Calculated properties

| compound | case | theory | remark | result |
|---|---|---|---|---|
| sapphire (alumina) | rhodium in an interstitial position, total spin moment of 1 μB in the 0 charge state and 0 μB in the -1 charge state | DD-r2SCAN | - | ΔQ in the one-dimensional configuration coordinate diagram (0/-1) 9.76 amu^½ Å; largest atomic displacement between the 0 and -1 charge states 0.78 Å |
| cleavage of the Si-N bond in SiH3-NHSiH3 (a model cluster for hydrogen-rich silicon nitride or polysilazane) by aqueous HF | extra explicit waters: 3, etchant: 1 M, mechanism: associative | ωB97M-V/SMD//B3LYP-D4 | this method missed its lab check | Gibbs energy change ΔG for forming the prereaction complex from the separated reactants at 25 °C 31.2 kJ/mol; first transition-state free energy referenced to the reactants at infinite separation (silicon–fluorine bond formation, 25 °C) 58.2 kJ/mol; relative Gibbs energy of the intermediate adduct (25 °C, separated reactants taken as zero) -18.3 kJ/mol; ΔG of TS2 vs. separated reactants (Si–N cleavage, 25 °C) -4.9 kJ/mol; free energy of the product complex with respect to the isolated reactants at 25 °C -15.8 kJ/mol |
| H adatom on Ru(0001) precovered with 2.0 CH2CHCHCH2 per nm² | 1.02 nm² surface supercell | optB88-vdW//rev-vdW-DF2 | the same calculation in rev-vdW-DF2 missed its lab check on clean surfaces | energy of formation from H2(g) -0.52 eV; adsorption energy difference from the bare surface (positive if weaker) 0.04 eV |
| attack of HF2⁻ in water that cleaves the Al–N bond of [Al(OH)3–NH2]⁻ (an anionic cluster modeling AlN in an alkaline environment) | 3 additional explicit waters, etchant concentration 1 mol/L, via initial coordination of the entering group to the metal | ωB97M-V/C-PCM//B3LYP-D4 | this method missed its lab check; continuum solvation is poor at so high a charge; includes the metal's uptake of water; the metal may hold too few waters | Gibbs energy change ΔG for forming the prereaction complex from the separated reactants at 25 °C -26.6 kJ/mol; first transition-state free energy referenced to the reactants at infinite separation (aluminum–fluorine bond formation, 25 °C) -11.6 kJ/mol; G_rel of the intermediate after coordination of a new non-water ligand to the metal and before bond cleavage (25 °C, reference: separated reactants) -65.3 kJ/mol; ΔG of TS2 vs. separated reactants (Al–N cleavage, 25 °C) -62.6 kJ/mol; free energy of the product complex with respect to the isolated reactants at 25 °C -78.1 kJ/mol |
| additional Na atom in porous low-k organosilicate (SiCOH) containing two CH3 groups for every three Si | charge state q = 0, arithmetic mean over cells | HSE06 on r2SCAN geometries | not checked against measurements; the glass is a bond-switching model | activation barrier for moving 10 Å from the ground-state site 0.21 eV |
| Al0.25Ga0.75N grown pseudomorphically on GaN(0001) | Al atom (bonded to 1 H at 1.77 Å and 4 N at 1.92 to 2.00 Å; bonded to the added H; 4.2 Å into the Al0.25Ga0.75N from the interface at the Ga face (0001) of GaN) at interstitial H (charge -1; 4.8 Å into the Al0.25Ga0.75N from the interface at the Ga face (0001) of GaN) in a stack | PBEsol ΔSCF on HSE06 geometries | atoms' shifts narrowly missed their lab check; one small model of the interface; the alloy is an ordered stand-in; the frozen core made Al's shifts 12% off in test molecules | ΔEB(Al 2p) with respect to the mean EB inside the Al0.25Ga0.75N without the defect -0.58 eV; initial-state part of ΔEB(Al 2p) w.r.t. the mean EB of interior sites in Al0.25Ga0.75N with the defect absent -0.49 eV; final-state contribution to the Al 2p binding-energy shift relative to the mean line inside defect-free Al0.25Ga0.75N -0.09 eV |
| wurtzite gallium nitride | antimony at the gallium position, charge +1, spin 1/2, about C3v symmetry, nucleus: Ga with 4 N at 1.94 to 1.98 Å, 7.34 Å from the atom with the most spin | DD-PBE0 on HSE06 geometries | the isotropic part lacks core polarization | gallium-69 contact hyperfine constant 8.24 MHz; Ga-69 dipolar hyperfine constant A_dip (A∥ = A_iso + 2A_dip) 0.27 MHz |
| additional Ru atom in organosilicate glass (SiCOH) with a 25% fraction of CH2 bridging groups | most stable site in each amorphous cell, cell-averaged | r2SCAN+rVV10 on r2SCAN geometries | not checked against measurements; the glass is a bond-switching model | (2+/+) CTL above the VBM 0.33 eV; (+/0) CTL above the VBM 2.00 eV; (0/−) CTL above the VBM 3.89 eV |
| clean (110)-oriented RuAl surface | surface Ru atom (bonded to 6 Al and 4 Ru, and to Si and Cl of the adsorbate; 0.2 Å above the adsorbate-free surface's top heavy atom; one of 2 alike) beside reacted SiMeCl3 (split into CH3Si (on Al and Ru) and 3 × Cl (on Al and Ru)), θ = 1.00 nm⁻² | PBEsol ΔSCF on r2SCAN+rVV10 geometries | its lab check passed, but had no case like this; its calibration, in a metal, may not carry over; other products may be lower | ruthenium 3d5/2 electron binding energy below the Fermi level after calibration against a single experimental peak 279.10 eV |
| La-doped In2O3 (Ia-3, 6.25% of In sites substituted, 1.9×10²¹ cm⁻³) | ordered neutral dopants, site CN = 6 (O neighbors), undoped-host lattice (r2SCAN), site sym. 2, w/o SOC | LAK on r2SCAN geometries | not checked against measurements; another form is close in energy, and other methods may prefer it | shift of the valence band maximum on doping, referenced to the host atomic cores -0.056 eV; unfolded weight at the valence band edge Ev 94 %; percentage contribution of lanthanum to the valence band maximum (VBM) 2.1 %; ΔE_CBM (doped minus undoped, host cores aligned) 0.234 eV; Bloch spectral weight of the CB edge 89 %; La share of the CB edge 0.7 % |
| the aqueous cleavage of the Si-N bond of SiH-NH at a corner of the cage Si4(NH)6, whose other corners bear H (a cluster model of silicon nitride) by OH⁻ | 3 further explicit waters, etchant at 1 mol/L, associative path | PBE0-D3(BJ)/SMD//B3LYP-D4 | this method missed its lab check; the change with temperature is unreliable; ωB97M-V's Si-N barriers are far below those from measured etch rates | log10 of the per-bond transition state theory rate in s⁻¹ at 80 °C in 1 M etchant 4.2 |
| α-quartz SiO2(0001) with 9.7 geminal silanols per nm² | ordered monolayer of the silanetriol C11H24O3Si (O-H* + R-Si(OH)3 → O-Si(OH)2R* + H2O, R = undec-10-enyl), 4.87 molecules per nm², 1 per cell | optB88-vdW on rev-vdW-DF2 geometries | this kind of calculation missed its lab check; such changes were mostly too negative; the silanes aren't cross-linked; includes a rearrangement of the surface | coating-induced vacuum level shift without band bending -1.02 eV |